DFT results

Q: What does ωB97M-V//r2SCAN+rVV10 give for the etch step (*Si)2(*SiF)GeF + F2(g) → (*Si)2GeF2 + *SiF2 (F2 breaking the Ge-Si dimer bond; Ge in place of the reacting Si atom) on Si(100)-(2×1) passivated with one F per dimer atom (two per dimer) (1.18 nm² supercell) (remark: not checked against measurements)?
A: The reaction energy (from the separated reactants to the product) is -7.74 eV.

Task: estimate the CCSD(T)//ωB97X-D3(BJ) result for gaseous Pb(OH)3 (name: trihydroxolead) (remark: not checked against measurements).
Answer: vertical ionization energy 9.35 eV, adiabatic ionization energy 8.61 eV, vertical electron affinity 3.11 eV, adiabatic electron affinity 3.77 eV and anion vertical detachment energy 4.21 eV

Q: What does ωB97M-V/SMD//B3LYP-D4 give for the breaking of the germanium-germanium bond in Ge(GeH3)F2-GeH3 (a molecular model of germanium) by liquid water (direct reaction in pure water with 3 more waters included explicitly, no intermediate adduct) (remark: this method missed its lab check; the change with temperature is unreliable; ωB97M-V's barriers for Ge and SiGe are far above those from measured etch rates)?
A: The Gibbs energy barrier at 80 °C (largest rise from the reactants or any minimum reached first) is 152.9 kJ/mol, the log10 of the Eyring rate per bond in s⁻¹ (80 °C, in pure water) is -9.7, the Gibbs energy barrier at 160 °C (largest rise from the reactants or any minimum reached first) is 166.5 kJ/mol and the log10 of the Eyring rate per bond in s⁻¹ (160 °C, in pure water) is -7.1.

Q: What does ωB97X-D3(BJ) give for the transition state of the gas-phase abstraction Ni(acac)2 + Cl → Ni(CH3C(O)CHC(CH2)O)(acac) + HCl (quartet path; acac: acetylacetonate)?
A: The magnitude of the imaginary frequency is 1008 cm-1, the C-Cl distance (additional bond between the two reactants) is 2.83 Å, the C-Cl Mayer bond order (additional bond between the two reactants) is 0.12, the total Hirshfeld charge on the first reactant's atoms is 0.19 e and the net spin population on the first reactant's atoms is 2.56.

Q: What does optB88-vdW//rev-vdW-DF2 give for CH2CH* decomposition to CH2* + CH* on an Si-terminated PtSi(011) slab with axes labelled so that b < a < c (remark: not checked against measurements; the surface itself rearranges)?
A: The reaction energy (each species adsorbed separately) is 1.41 eV.

Q: What does LC-ωPBE-D3(BJ)/SMD//B3LYP-D4 with no outer waters give for the aqueous conversion of [Co(CHO2)(H2O)5]⁺ (octahedral, quartet, ligand bound by 1 carboxyl O) to [Co(CHO2)(H2O)4]⁺ (octahedral, quartet, ligand bound by 2 carboxyl O) (balanced by liquid water; ligand, in any protonation state: formate) (remark: not checked against measurements)?
A: The standard Gibbs energy change at 25 °C is 0.5 kJ/mol.

Q: What does LAK with a full core hole on r2SCAN geometries give for an O atom (neighbours Ga at 1.87 Å (which has 5 O), Zn at 1.97 Å (3 O), Zn at 2.04 Å (4 O), In at 2.40 Å (6 O); 2.4 Å from the defect) at an O vacancy (charge 0; the missing O was bonded to 1 Ga and 3 Zn; nearest metals Zn at 1.5 Å, Zn at 1.6 Å, Zn at 1.6 Å, Ga at 2.7 Å and In at 3.5 Å) in amorphous mixed oxide of indium, gallium and zinc in the atomic proportions 1:2:1 (spectral broadening 1 eV, measured ZnO peak used as the energy calibration standard) (remark: such values missed their lab check; a learned potential made the glass)?
A: The onset of the O K-edge absorption (where the cross-section reaches 0.25 Mb) is 532.33 eV, the centroid of the O K-edge absorption (over 528 to 548 eV) is 538.73 eV, the peak energy of the O K-edge absorption (1st of 3 peaks) is 534.6 eV, the peak energy of the O K-edge absorption (2nd of 3 peaks) is 539.0 eV and the peak energy of the O K-edge absorption (3rd of 3 peaks) is 542.8 eV.

Q: What does optB88-vdW on rev-vdW-DF2 geometries give for an ordered monolayer of the carboxylic acid C3H6O2 (R-COOH → RCOO* + ½ H2, R = ethyl) on pristine (111) facet of Cu (3.64 molecules per square nanometre, with 1 in the computational cell) (remark: not checked against measurements)?
A: The reaction energy per molecule (from the uncoated surface and the gas, negative if favourable) is -0.85 eV.

Task: estimate the r2SCAN + T-matrix and Boltzmann transport result for substitutional Bi on the Mg site in MgO (1E20 defects/cc, defect charge +1, free-carrier scattering off) (remark: this method missed its lab check on dopants that give free carriers; the defect's scattering is probably a little low).
Answer: reduction of the lattice thermal conductivity at 300 K 39 % and added thermal resistivity at 300 K 12 m K/kW

Task: estimate the r2SCAN on HSE06 geometries result for Mo in an interstitial position in monoclinic HfO2 in P21/c (charge +1, spin 1/2, about C1 symmetry, nucleus: Hf with 7 O at 2.04 to 2.26 Å, 4.93 Å from the atom with the most spin) (remark: hardly checked against measurements for such a metal; the isotropic part lacks core polarization).
Answer: isotropic ¹⁷⁷Hf hyperfine coupling a 15.0 MHz and axial ¹⁷⁷Hf hyperfine coupling b (A∥ = a + 2b) 0.88 MHz

Q: What does r2SCAN+rVV10 give for Ba-substituted perovskite SrHfO3 (6 Ba on Sr sites per 8 formula units) (single stress-free SQS cell, P2/m) (remark: not checked against measurements; its symmetry isn't settled)?
A: The largest displacement of O from its ideal site is 0.23 Å.

Task: estimate the PBEsol ΔSCF on r2SCAN+rVV10 geometries result for a Si atom (bonded to 2 H and 2 Cl, and to N of the surface) of intact adsorbed SiH2Cl2 on NH2/NH-terminated a-Si3N4 (4.3 NH2 nm⁻², 4.3 NH nm⁻²) (surface coverage 0.86 nm⁻²) (remark: its lab check passed, but had no case like this; one small patch, and a learned potential made the glass; the surface is metastable, as it has a lower form).
Answer: core-level Si 2p3/2 binding energy (from the vacuum level of the adsorbate-free surface, calibrated to one measured line) 105.74 eV and core-level Si 2p3/2 binding-energy shift (relative to the substrate's own line) 0.63 eV

Q: What does LAK on r2SCAN geometries give for an O atom (bonded to 1 In and 2 Ga; 3.06 Å from the defect) at an O vacancy (charge +2; the missing O was bonded to 2 In, 1 Ga and 1 Zn; nearest metals In at 2.3 Å, In at 2.3 Å, Zn at 2.5 Å, Ga at 2.9 Å and In at 3.3 Å) in amorphous mixed oxide of indium, gallium and zinc in the atomic proportions 5:1:3 (remark: such values missed their lab check; a learned potential made the glass; the structure isn't a minimum in HSE06; includes a lasting rearrangement of the glass)?
A: The quadrupole coupling C_Q of ¹⁷O is 4.82 MHz.

Task: estimate the r2SCAN on r2SCAN+rVV10 geometries result for one triplet O2 molecule in SiO2 (amorphous, densified) (diffusion bottleneck in a single cell, Si10O10 ring, centred 1.98 Å from the closest atom of the pristine glass, closest O···O contact 2.37 Å) (remark: not checked against measurements; the glass is a bond-switching model; the search can miss sites where the gas takes an electron or reacts).
Answer: barrier to permeation (highest point of the easiest path through the glass, relative to the free gas) 1.84 eV and barrier to diffusion (highest point of the easiest path through the glass, relative to the lowest site) 1.72 eV

Q: What does ωB97M(2) with measured sublimation enthalpies give for the reaction Rh(hfac)(CO)2(g) + 7/2 N2O(g) → Rh(s) + 5/2 CF2O(g) + 1/2 CO2(g) + 4 CO(g) + 7/2 N2(g) + HF(g) (hfac: hexafluoroacetylacetonate) (remark: the same calculation in ωB97M-V missed its lab check)?
A: The reaction enthalpy at 298 K is -8.55 eV.

Task: estimate the r2SCAN+rVV10 result for the etch step HCl(g) → Cl (on 3 Nb) + H (on 3 Nb) (HCl breaking its H-Cl bond) on bare niobium (110) facet (1.23 nm² supercell).
Answer: zero-point correction to the reaction energy (from the separated reactants to the product) 0.04 eV

Q: What does RPBE ΔSCF on r2SCAN+rVV10 geometries give for a surface Ru atom (bonded to 6 Al and 4 Ru, and to 2 Cl of the adsorbate; 0.2 Å above the adsorbate-free surface's top heavy atom) beside reacted NbCl5 (split into Cl3Nb (on Al and Ru) and 2 × Cl (on Al and Ru)) on clean RuAl(110) slab (surface coverage 1.00 nm⁻²) (remark: its lab check passed, but had no case like this; its calibration, in a metal, may not carry over; other products may be lower)?
A: The core-level Ru 3d5/2 binding energy (from the Fermi level, calibrated to one measured line) is 278.86 eV.

Task: estimate the LC-ωPBE-D3(BJ)/SMD//B3LYP-D4 result for the aqueous cleavage of the Ti-N bond of Ti(OH)3-NHTi(OH)3 (a cluster model of the oxidised surface of a nitride of Ti) by HO2⁻ (keeping its O-O bond) (3 further explicit waters, etchant at 1 mol/L, a path on which the metal first binds the new group) (remark: this method missed its lab check; includes the metal's uptake of water; the metal may hold too few waters; forms with a further bridge, which can be much lower, were left out).
Answer: Gibbs energy of the product complex relative to the separated reactants (25 °C) -127.7 kJ/mol

Q: What does HSE06-D3(BJ)//r2SCAN+rVV10 give for the reaction Cl* + H* → HCl(g) (recombinative desorption) at neighbouring atoms of two dimers in one row (Ge-Cl and Ge-H) on otherwise clean Ge(001)-2×1 with one Sn atom at the other end of the first atom's dimer (2.56 nm² supercell) (remark: r2SCAN+rVV10 missed its lab check on barriers)?
A: The activation barrier is 1.41 eV, the reverse barrier (from the adsorbed products) is 0.06 eV and the overall barrier (largest rise from any state to a later one, desorption included) is 1.75 eV.

Task: estimate the DD-PBE0 on HSE06 geometries result for C on Al's site next to a vacancy of Al in alpha-Al2O3 in R-3c (charge 0, spin 1, about C1 symmetry, nucleus: Al with 6 O at 1.81 to 2.05 Å, 4.23 Å from the atom with the most spin) (remark: the ground state is unsure; the isotropic part lacks core polarization).
Answer: isotropic ²⁷Al hyperfine coupling a -11.0 MHz and axial ²⁷Al hyperfine coupling b (A∥ = a + 2b) 0.51 MHz

Task: estimate the ωB97M-V/C-PCM//B3LYP-D4 result for the aqueous reaction of HF plus H3O⁺ with B(OH)F-OSi(OH)3 (a cluster representing borosilicate glass) that breaks the B-O bond (microsolvated by 3 additional H2O, c(preassociated etchant) = 1 mol/L, associative path) (remark: this method missed its lab check).
Answer: Gibbs energy of the reactant complex relative to the separated reactants (25 °C) 25.5 kJ/mol, Gibbs energy of the first transition state relative to the separated reactants (B-F forms and H transfer, 25 °C) 32.5 kJ/mol, Gibbs energy of the first intermediate relative to the separated reactants (adduct, 25 °C) 20.3 kJ/mol, Gibbs energy of the second transition state relative to the separated reactants (H transfer, 25 °C) 28.0 kJ/mol, Gibbs energy of the second intermediate relative to the separated reactants (adduct, 25 °C) 13.3 kJ/mol and Gibbs energy of the product complex relative to the separated reactants (25 °C) 8.5 kJ/mol

Task: estimate the collision theory for hard spheres 5 Å across result for the gas-phase insertion Al(CH3)3 + SiH2 → Al(SiH2CH3)(CH3)2 (remark: not checked against measurements; no saddle was found, and the real rate may be far lower; may be far slower at low pressure).
Answer: log10 of an upper bound on the rate constant in cm³ molecule⁻¹ s⁻¹ (100 °C, high-pressure limit) -9.3, log10 of an upper bound on the rate constant in cm³ molecule⁻¹ s⁻¹ (200 °C, high-pressure limit) -9.3, log10 of an upper bound on the rate constant in cm³ molecule⁻¹ s⁻¹ (300 °C, high-pressure limit) -9.2 and log10 of an upper bound on the rate constant in cm³ molecule⁻¹ s⁻¹ (400 °C, high-pressure limit) -9.2

Q: What does PBEsol give for randomly placed Lu vacancies in Al2Lu in Fd-3m (5.9 per 100 lattice sites, or 18% of the Lu sites)?
A: The root-mean-square displacement of the atoms from their lattice sites is 0.06 Å and the largest principal strain against the perfect crystal at equal volume (in any cell, uncertain by up to 2 points) is 0.3 %.

Task: estimate the ωB97M-V//ωB97X-D3(BJ) result for the gas-phase dissociation SnH2(NMe2)2⁺ → SnH2(NMe2)⁺ + NMe2 (remark: not checked against measurements).
Answer: dissociation energy at 0 K 1.89 eV

Task: estimate the ωB97M-V//ωB97X-D3(BJ) result for the gas-phase dissociative ionization e⁻ + TiF4(PH3) → TiF4⁺ + PH3 + 2 e⁻ (remark: not checked against measurements).
Answer: thermochemical threshold energy at 0 K 14.55 eV

Task: estimate the RPBE//rev-vdW-DF2 result for *C2H4 → *CH2CH + *H on CH3C*-precovered Ir(111), 3.9 CH3C* nm⁻² (supercell area of 1.03 nm²).
Answer: activation barrier from the adsorbed reactant 0.57 eV, reverse activation barrier from the separately adsorbed products 0.59 eV and energy of the transition state less that on the clean surface, both relative to the gas 0.63 eV

Q: What does RPBE//rev-vdW-DF2 give for the reaction Si2H6* + F* → SiH3SiH2* + HF* on Mo(110) precovered with 7.1 F per nm² (1.12 nm² cell) (remark: not checked against measurements; the layer rearranges into a higher form than its reference, and a lower one may exist; an adsorbate has partly split; an adsorbed state may be short-lived; it may split as it lands)?
A: The reaction energy (each species adsorbed separately) is -0.11 eV.

Task: estimate the LAK on r2SCAN geometries result for an O atom (bonded to 1 In, 1 Ga and 2 Zn; 3.08 Å from the defect) at interstitial H (charge -1; as a hydroxyl; nearest metals Ga at 2.4 Å, Zn at 2.6 Å, In at 2.8 Å, Ga at 3.1 Å and Zn at 3.3 Å) in amorphous-phase InGaZnO4 (remark: such values missed their lab check; a learned potential made the glass; metals trap two of the electrons, and in HSE06 such forms are almost never as stable as charge +1; includes a lasting rearrangement of the glass).
Answer: quadrupole coupling C_Q of ¹⁷O -3.65 MHz

Task: estimate the transition-state theory on optB88-vdW//r2SCAN+rVV10 result for the reaction OH* + BuSH → SBu* + H2O (BuSH = butanethiol) on disordered RuO2 layer on Ru(0001), with 3.8 OH per nm² (a model of ruthenium's native oxide) (1.57 nm² cell, gas at 10 Pa) (remark: r2SCAN+rVV10 missed its lab check on sticking probabilities; its electronic state is in doubt; one patch of a glass that a learned potential made; other bonds change too).
Answer: log10 of the net rate per site in s⁻¹, ignoring competing reactions (150 °C) 2.4, log10 of the net rate per site in s⁻¹, ignoring competing reactions (250 °C) 4.0, log10 of the net rate per site in s⁻¹, ignoring competing reactions (350 °C) 3.7 and log10 of the net rate per site in s⁻¹, ignoring competing reactions (450 °C) 3.1

Task: estimate the r2SCAN result for a Ga atom (neighbours O at 1.81, 1.83, 1.86 and 1.87 Å; nearest metal Zn at 2.82 Å; 4.49 Å from the defect) at an O vacancy (charge +1; the missing O was bonded to 4 Zn; nearest metals Zn at 1.8 Å, Zn at 2.2 Å, Zn at 2.2 Å, Zn at 2.5 Å and Zn at 3.3 Å) in amorphous Ga-Zn oxide (Ga:Zn = 1:2) (remark: a learned potential made the glass; it may ionize in a larger cell; this form is never the stable one in HSE06).
Answer: net s spin on the atom (in its PAW sphere) 0.005 electrons, net p spin on the atom (in its PAW sphere) 0.003 electrons and net d spin on the atom (in its PAW sphere) 0.000 electrons

Q: What does CCSD(T)//ωB97X-D3(BJ) give for gaseous TaCl(OH) (name: chloro(hydroxo)tantalum) (remark: not checked against measurements; a ground state's spin is unsure)?
A: The vertical ionization energy is 7.55 eV, the adiabatic ionization energy is 7.32 eV, the vertical electron affinity is 1.14 eV, the adiabatic electron affinity is 1.18 eV and the anion vertical detachment energy is 1.20 eV.

Q: What does B2GP-PLYP-D3(BJ)//ωB97X-D3(BJ) give for the gas-phase dissociative ionization e⁻ + SiEtCl → SiCl⁺ + C2H5 + 2 e⁻ (remark: not checked against measurements)?
A: The thermochemical threshold energy at 0 K is 10.16 eV.